Pu3SnC in Pm-3m; r²SCAN; perceptual lightness L*: 75; a* value: -1; b*: 0.00; chroma C*: 1
NaAgReCl6 in P-31c; r2SCAN+rVV10; theoretical E_gap: 1.67 eV
Ti2PdAl in P4/mmm; r²SCAN; net magnetic moment μ: 0.00 μ_B/atom
CaGd2O4 in Cmcm; r²SCAN; bandgap pressure coefficient α_P: -24.1 meV/GPa; theoretical band gap volume deformation potential: 2.92 eV; theoretical volume deformation potential of the minimum direct band gap: 3.38 eV; logarithmic derivative of the magnetic moment with respect to volume: 0.02; incompressibility K: 122 GPa
BiSbTe in Pnma; r2SCAN+rVV10; total solar absorptance of an opaque surface: 43 %; T_lum (film thickness 10 nm): 16 %; energy width ΔE of the hyperbolic window: 0.00 eV; average interband ε₂ between 800 and 2500 nm: 21
Ag2InGaSe4 in I-4; r2SCAN+rVV10; nearest-neighbour Ga–Se distance: 2.41 Å; nearest-neighbour In–Se distance: 2.60 Å; nearest-neighbour Ag–Se distance: 2.63 Å
NiPd8Cu2 in C2/m; r²SCAN; product of resistivity and electron mean free path along the least favourable axis: 14.4 ×10⁻¹⁶ Ω m²; transport spin polarisation: 46 %
C18H24K2O8S2 in P-1; r2SCAN+rVV10; shear modulus μ: 8.1 GPa; E-modulus: 21.1 GPa; ν: 0.30; crystal density: 1.63 g/cm^3; incompressibility K: 15.7 GPa; A_U: 2.7